According to ωB97M-V/SMD//B3LYP-D4, the first transition state in the aqueous cleavage of the Si-N bond of Si(NH2)2(OH)-NHSiH3 (a cluster model of silicon nitride) by OH⁻ (2 further explicit waters, etchant at 1 mol/L, associative path; at this point: Si-O forms and H transfer) has a Si(central)–N(leaving) Wiberg index of 0.69, a q_IAO(central Si) of 1.75 e, a charge of the departing N atom in the intrinsic atomic orbital basis of -1.20 e and a Wiberg bond order of the Si–O bond being formed of 0.20.
According to ωB97M-V/SMD//B3LYP-D4, the second transition state in the aqueous cleavage of the Si-N bond of Si(OPO(OH)2)(OH)2-NHSiH3 (a cluster model of nitride in phosphoric acid) by H3PO4 with H3O⁺ (3 further explicit waters, etchant at 1 mol/L, its parts already together, associative path; at this point: Si-N breaks) has a Si(central)–N(leaving) Wiberg index of 0.14, a q_IAO(central Si) of 1.92 e and a charge of the departing N atom in the intrinsic atomic orbital basis of -0.99 e.
According to ωB97M-V/SMD//B3LYP-D4, the first transition state in the aqueous cleavage of the Si-N bond of Si(OSiH3)(NH2)2-NHSiH3 (a cluster model of silicon oxynitride) by H2F3⁻ (3 further explicit waters, etchant at 1 mol/L, associative path; at this point: Si-F forms) has a Si(central)–N(leaving) Wiberg index of 0.82, a q_IAO(central Si) of 1.81 e, a charge of the departing N atom in the intrinsic atomic orbital basis of -1.18 e and a Wiberg bond order of the Si–F bond being formed of 0.15.
At the ωB97M-V/SMD//B3LYP-D4 level, the first intermediate in the aqueous cleavage of the Si-N bond of SiF3-N(SiH3)2 (a cluster model of silicon nitride) by H3PO4 (1 further explicit water, etchant at 1 mol/L, associative path; at this point: adduct) shows a Si(central)–N(leaving) Wiberg index of 0.77, a q_IAO(central Si) of 1.97 e, a charge of the departing N atom in the intrinsic atomic orbital basis of -1.33 e and a Wiberg bond index (WBI) for the new Si-O bond of 0.44.
At the ωB97M-V/SMD//B3LYP-D4 level, the first transition state in the aqueous cleavage of the Si-N bond of Si(NH2)2(OH)-NH2 (a cluster model of silicon nitride) by HO2⁻ (keeping its O-O bond) (3 further explicit waters, etchant at 1 mol/L, associative path; at this point: Si-O forms) shows a Si(central)–N(leaving) Wiberg index of 0.75, a q_IAO(central Si) of 1.76 e, a charge of the departing N atom in the intrinsic atomic orbital basis of -1.02 e and a Wiberg bond order of the Si–O bond being formed of 0.18.
At the ωB97M-V/SMD//B3LYP-D4 level, the third transition state in the aqueous cleavage of the Si-N bond of Si(NH2)3-NH2 (a cluster model of silicon nitride) by F⁻ (1 further explicit water, etchant at 1 mol/L, associative path; at this point: Si-N breaks) shows a Si(central)–N(leaving) Wiberg index of 0.15, a q_IAO(central Si) of 1.81 e and a charge of the departing N atom in the intrinsic atomic orbital basis of -0.85 e.
According to ωB97M-V/SMD//B3LYP-D4, the first intermediate in the aqueous cleavage of the Si-N bond of Si(NH2)(OH)2-NH2 (a cluster model of silicon nitride) by HF with H3PO4 (3 further explicit waters, etchant at 1 mol/L, its parts already together, associative path; at this point: adduct) has a Si(central)–N(leaving) Wiberg index of 0.47, a q_IAO(central Si) of 1.85 e and a charge of the departing N atom in the intrinsic atomic orbital basis of -0.77 e.
At the ωB97M-V/SMD//B3LYP-D4 level, the second transition state in the aqueous cleavage of the Si-N bond of Si(CH3)(NH2)2-NHSiH3 (a cluster model of SiCN) by two HF (3 further explicit waters, etchant at 1 mol/L, its parts already together, associative path; at this point: 2 H transfers) shows a Si(central)–N(leaving) Wiberg index of 0.78, a q_IAO(central Si) of 1.71 e and a charge of the departing N atom in the intrinsic atomic orbital basis of -1.17 e.
According to ωB97M-V/SMD//B3LYP-D4, the first intermediate in the aqueous cleavage of the Si-N bond of Si(OSiH3)2(NH2)-NHSiH3 (a cluster model of silicon oxynitride) by HO2⁻ (keeping its O-O bond) (3 further explicit waters, etchant at 1 mol/L, associative path; at this point: adduct) has a Si(central)–N(leaving) Wiberg index of 0.75, a q_IAO(central Si) of 1.75 e and a charge of the departing N atom in the intrinsic atomic orbital basis of -1.17 e.
According to ωB97M-V/SMD//B3LYP-D4, the intermediate in the aqueous cleavage of the Si-N bond of Si(OH)2F-NHSiH3 (a cluster model of silicon nitride) by HF with HCl (3 further explicit waters, etchant at 1 mol/L, its parts already together, associative path; at this point: adduct) has a Si(central)–N(leaving) Wiberg index of 0.44, a q_IAO(central Si) of 1.96 e and a charge of the departing N atom in the intrinsic atomic orbital basis of -0.94 e.
At the ωB97M-V/SMD//B3LYP-D4 level, intermediate 1 for H3O⁺-assisted hydrolytic cleavage of the Si-N bond of Si(NH2)3-NH2 (Si₃N₄ model cluster) in aqueous solution (2 further explicit waters, etchant at 1 mol/L, associative path; at this point: adduct) shows a Si(central)–N(leaving) Wiberg index of 0.81, a q_IAO(central Si) of 1.72 e, a charge of the departing N atom in the intrinsic atomic orbital basis of -1.05 e and a Wiberg bond index (WBI) for the new Si-O bond of 0.38.
At the ωB97M-V/SMD//B3LYP-D4 level, the intermediate in the aqueous cleavage of the Si-N bond of Si(NH2)3-NHBH2 (a cluster model of SiBN) by HF2⁻ (3 further explicit waters, etchant at 1 mol/L, associative path; at this point: adduct) shows a Si(central)–N(leaving) Wiberg index of 0.59, a q_IAO(central Si) of 1.74 e, a charge of the departing N atom in the intrinsic atomic orbital basis of -0.92 e and a Wiberg bond index (WBI) for the new Si-F bond of 0.32.